SevenNet-0 (machine-learned potential) gives monoclinic Sc3FeBC3 (Cm, monoclinic) (remark: without LO-TO splitting) an ω_max(Γ) of 1041 cm^-1.
r2SCAN gives Zr3CN2 (C2/m) (C2/m order with 50% unlike pairs) a formation energy of -1.73 eV per atom.